## amorphous indium gallium zinc oxide with an atomic ratio of In:Ga:Zn = 1:3:6, O atom (bonded to 1 Ga and 2 Zn; 3.65 Å from the defect) at interstitial H (charge -1; as a hydroxyl; nearest metals Zn at 2.3 Å, Zn at 2.5 Å, Ga at 2.6 Å, Ga at 2.6 Å and Zn at 2.7 Å)
DFT-r2SCAN results
remark: not checked against measurements; a learned potential made the glass; it may ionize in a larger cell; metals trap two of the electrons, and in HSE06 such forms are almost never as stable as charge +1; without the cell's charged background, about 0.2 eV higher per unit of positive charge; with the core hole its sign may differ
initial-state O 1s binding-energy shift (relative to its element's mean in the defect-free film): -0.50 eV
initial-state O 1s binding-energy shift (relative to the same atom without the defect): -0.19 eV

## missing nitrogen atom near the interface of Al0.5Ga0.5N coherently grown on GaN(0001), interface 1: Ga-polar GaN(0001) against Al0.5Ga0.5N, site 4.2 Å into GaN with 4 Ga neighbours
DFT-HSE06 results
remark: one site in one model
net spin moment (charge state -1): 0.00 μB
shortest distance across the vacancy, Ga-Ga (charge state -1): 2.67 Å

## clean TiN(100) surface, ordered monolayer of the phosphonic acid C18H39O3P (R-PO(OH)2 → RPO3H* + ½ H2, R = octadecyl), grafting density 3.74 molecules/nm², 1 per simulation cell
rev-vdW-DF2 results
remark: not checked against measurements
reaction energy per molecule (from the uncoated surface and the gas, negative if favourable): -4.46 eV
reaction energy per area (from the uncoated surface and the gas, negative if favourable): -16.7 eV/nm²
work function of the uncoated surface: 3.20 eV

## SiO2 film on (1-100)-oriented 4H-SiC, O atom (bonded to 2 Si at 1.64 Å with an angle of 137°; 3.6 Å from the defect's centre; 4.7 Å into the amorphous SiO2 from the other interface) at interstitial C (charge 0; 5.7 Å into the amorphous SiO2 from the interface) in a stack
PBEsol ΔSCF on HSE06 geometries results
remark: atoms' shifts narrowly missed their lab check; one small model of the interface
core-level O 1s binding-energy shift (relative to the same atom without the defect): -0.14 eV
initial-state part of the O 1s shift (relative to the same atom without the defect): -0.10 eV
final-state (screening) part of the O 1s shift (relative to the same atom without the defect): -0.04 eV

## amorphous indium gallium zinc oxide with an atomic ratio of In:Ga:Zn = 2:1:3, Zn atom (with a share of the trapped electrons; neighbours O at 1.94, 1.97 and 2.35 Å; nearest metal Ga at 2.39 Å; 3.24 Å from the defect) at an O vacancy holding one H (charge -1; as H on metal; the missing O was bonded to 1 In and 3 Zn; nearest metals Zn at 2.0 Å, Zn at 2.2 Å, In at 2.2 Å, Zn at 2.4 Å and Zn at 3.2 Å)
LAK ΔSCF on r2SCAN geometries results
remark: not checked against measurements; a learned potential made the glass; it may ionize in a larger cell; metals trap two of the electrons, and in HSE06 such forms are almost never as stable as charge +1; without the cell's charged background, about 0.2 eV higher per unit of positive charge
core-level Zn 2p binding-energy shift (relative to its element's mean in the defect-free film): -0.17 eV

## monoclinic O2Zr, Nb_Zr-V_O complex, charge -1, spin 1, on the O site with 4 Zr at a mean 2.21 Å, about C1 symmetry, nucleus: Zr with 7 O at 2.05 to 2.29 Å, 3.43 Å from the atom with the most spin
PBEsol on HSE06 geometries results
remark: not checked against measurements
quadrupole coupling eQVzz/h of ⁹¹Zr: -19.6 MHz

## aqueous oxidation of the Ge-Ge bond of GeH3-GeH3 (a cluster model of germanium) by peracetic acid, one-step oxidation, [etchant] = 1 M, 3 extra explicit H2O
ωB97M-V/SMD//B3LYP-D4 results
remark: this method missed its lab check; B3LYP-D4 and ωB97M-V disagree, so the saddle may be misplaced; probably too high, as this functional overestimates saddles with a long O-O bond; ωB97M-V's barriers for Ge and SiGe are far above those from measured etch rates
continuum solvation part of the Gibbs energy barrier at 25 °C: -12.1 kJ/mol
zero-point part of the Gibbs energy barrier at 25 °C: -1.5 kJ/mol
thermal enthalpy part of the Gibbs energy barrier at 25 °C: 3.7 kJ/mol

## parallel bilayer of CdI2-type ZnCl2 on PtS2, strained to a common lattice, AbC AbC stacked, stacking order: bottom → top, anions: uppercase, in-plane lattices: strained to match
DFT (LDA) results
remark: not checked against measurements
interlayer spacing between the facing atomic planes: 2.891 Å
electrostatic potential step (vacuum above minus below): 259.0 mV
interlayer shear mode of rigid layers: 19.2 cm-1
interlayer breathing mode of rigid layers: 31.0 cm-1

## single Zr adatom on the Au(100) surface
transition-state theory on PBEsol with r2SCAN+rVV10's prefactor results
remark: the same calculation in r2SCAN+rVV10 missed its lab check on barriers; the adatom is metastable, as it's lower once it enters or rearranges the surface
rate per path of hopping in the easiest direction (25 °C): 8.9e-12 s⁻¹
rate per path of hopping in the easiest direction (100 °C): 5.1e-07 s⁻¹
rate per path of hopping in the easiest direction (250 °C): 0.13 s⁻¹
rate per path of hopping in the easiest direction (400 °C): 140 s⁻¹

## Si-I, Ge_Si-Te_Si complex, charge +1, spin 1/2, about C3v symmetry, nucleus: Si with 3 Si at 2.33 to 2.34 Å and 1 Te at 2.64 Å, 4.39 Å from the atom with the most spin, mean of 3 alike
r2SCAN on HSE06 geometries results
remark: probably depends on the cell's size; sensitive to the k-mesh; the isotropic part lacks core polarization
isotropic ²⁹Si hyperfine coupling a: -15.7 MHz
axial ²⁹Si hyperfine coupling b (A∥ = a + 2b): -9.45 MHz

## scission of the In-O bond of In(OH)2(H2O)-OGa(OH)2(H2O) by H3PO4 in aqueous medium, with In(OH)2(H2O)-OGa(OH)2(H2O) a cluster model of an oxide of In, Ga, Zn or Sn such as IGZO or ITO, 3 additional explicit H₂O, etchant at 1 mol L⁻¹, path starting with binding of the new group at the metal center
ωB97M-V/SMD//B3LYP-D4 results
remark: this method missed its lab check; the metal has fewer neighbors than in many solids, so may react far more easily than its film; the metal may hold too few waters; ωB97M-V's barriers on metals are below measured ones; forms with a further bridge, which can be much lower, were left out
gas-phase electronic part of the Gibbs energy barrier at 25 °C: 81.9 kJ/mol
continuum solvation part of the Gibbs energy barrier at 25 °C: -36.5 kJ/mol
zero-point part of the Gibbs energy barrier at 25 °C: -4.6 kJ/mol
thermal enthalpy part of the Gibbs energy barrier at 25 °C: -2.6 kJ/mol
entropic (-TΔS) part of the Gibbs energy barrier at 25 °C: 5.5 kJ/mol

## amorphous indium-zinc oxide (1:2 In:Zn), In atom (neighbours O at 2.08, 2.12, 2.14 and 2.18 Å; H at 1.87 Å; nearest metal In at 3.10 Å; 1.87 Å from the defect) at an O vacancy holding two H (charge +2; as one H on metal and a hydroxyl; the missing O was bonded to 2 In and 2 Zn; nearest metals In at 2.1 Å, Zn at 2.1 Å, Zn at 2.4 Å, In at 2.8 Å and Zn at 3.0 Å)
r2SCAN ΔSCF results
remark: not checked against measurements; a learned potential made the glass; without the cell's charged background, about 0.2 eV higher per unit of positive charge
core-level In 3d binding-energy shift (relative to its element's mean in the defect-free film): 0.00 eV

## amorphous In-Zn oxide (In:Zn = 1:5), Zn atom (bonded to 4 O; to 5 O without the defect; 2.42 Å from the defect) at interstitial H (charge -1; as a hydroxyl; nearest metals Zn at 2.4 Å, Zn at 2.5 Å, Zn at 2.7 Å, Zn at 2.8 Å and In at 2.8 Å)
LAK on r2SCAN geometries results
remark: such values missed their lab check; a learned potential made the glass; it may ionize in a larger cell; metals trap two of the electrons, and in HSE06 such forms are almost never as stable as charge +1; includes a lasting rearrangement of the glass
quadrupole coupling C_Q of ⁶⁷Zn: 20.0 MHz

## gaseous InF2(OH), name: difluoro(hydroxo)indium
G0W0@ωB97X-D3(BJ)//ωB97X-D3(BJ) results
remark: not checked against measurements
binding energy of occupied level 2 (counted from the highest, with levels of like energy grouped): 12.8 eV
binding energy of occupied level 3 (counted from the highest, with levels of like energy grouped): 14.1 eV
binding energy of occupied level 4 (counted from the highest, with levels of like energy grouped): 14.4 eV
binding energy of occupied level 5 (counted from the highest, with levels of like energy grouped): 14.7 eV
binding energy of occupied level 6 (counted from the highest, with levels of like energy grouped): 15.8 eV
binding energy of occupied level 7 (counted from the highest, with levels of like energy grouped): 17.2 eV

## monoclinic HfO2, Fe_i, N↑ − N↓ equivalent to 3 μB at q = +3 and 4 μB at q = +2
DFT-HSE06 results
transition level above valence band (+3/+2): 1.80 eV
transition level below conduction band (+3/+2): 3.92 eV

## Al (space group Fm-3m), H-O pair (interstitial H and interstitial O), 108-site supercell, 3.43 Å apart, sharing no host neighbours, H beside 4 Al, O beside 4 Al
RPBE on rescaled r2SCAN geometries results
remark: not checked against measurements
binding energy (positive if they attract): 0.019 eV